Calculated properties

formula  theory  remark  result
cubic BaS (100) covered by cubic Li2Te (110), lattice match 2  r2SCAN+rVV10  -  work of separation per unit area 0.421 J m⁻²; shortest distance across the interface 2.36 Å; interface dipole potential step ΔV 0.808 eV
tetragonal AgGaSe2 (101) covered by tetragonal GeO2 (110)  r2SCAN+rVV10  -  work of separation per unit area 0.844 J m⁻²; shortest distance across the interface 1.94 Å; interface dipole potential step ΔV 0.364 eV
orthorhombic AgCuS (010) covered by fcc Pt (100)  r2SCAN+rVV10  this method failed a lab check: work of separation  work of separation per unit area 2.69 J m⁻²
hexagonal BN (0001) covered by hexagonal Ta2AlC (0001)  r2SCAN+rVV10  this method failed a lab check: work of separation  work of separation per unit area 0.764 J m⁻²